Computed values

Calculations on polar orthorhombic (Pca21) HfO2 with Ba on 3.12% of the cation sites and compensating vacancies on 1.56% of the O sites ((001) layer strained biaxially by -1%, random alloy modelled by a single Hf31BaO63 SQS, no domain walls, long axis as 1 and polarization direction as 3, fluorite taken as the nonpolar reference) with r²SCAN+rVV10 (remark: not checked against measurements) yield a piezoelectric constant e33 of -1.15 C/m², a piezoelectric constant e31 of -1.19 C/m², a piezoelectric constant e32 of -1.58 C/m², a piezoelectric constant e15 of -0.14 C/m² and a piezoelectric constant e24 of 0.62 C/m².

With DFT (PBEsol), we obtain for wurtzite AlN with Ga on 4.17% of the cation sites and Y on 4.17% of the cation sites (stress-free, one quasi-random Al44Ga2Y2N48 cell, single domain) (remark: not checked against measurements) a piezoelectric constant e33 of 1.62 C/m², a piezoelectric constant e31 of -0.65 C/m², a piezoelectric constant e15 of -0.37 C/m² and a piezoelectric constant e31,f of a clamped film of -1.19 C/m².

Calculations on polar orthorhombic (Pca21) HfO2 with Gd on 6.25% of the cation sites and compensating vacancies on 1.56% of the O sites ((111) layer strained biaxially by 0%, random alloy modelled by a single Hf30Gd2O63 SQS, no domain walls, long axis as 1 and polarization direction as 3, fluorite taken as the nonpolar reference) with r²SCAN+rVV10 (remark: not checked against measurements) yield a piezoelectric constant e33 of -1.37 C/m², a piezoelectric constant e31 of -1.40 C/m², a piezoelectric constant e32 of -1.43 C/m², a piezoelectric constant e15 of -0.20 C/m² and a piezoelectric constant e24 of 0.61 C/m².

Calculations on wurtzite AlN with 8.33% Gd on the cation sublattice ((0001) film, 0% epitaxial strain, one Al44Gd4N48 SQS supercell, single-domain state) with DFT (r2SCAN) (remark: not checked against measurements) yield a piezoelectric constant e33 of 1.56 C/m², a piezoelectric constant e31 of -0.61 C/m², a piezoelectric constant e15 of -0.33 C/m² and a piezoelectric constant e31,f of a clamped film of -1.14 C/m².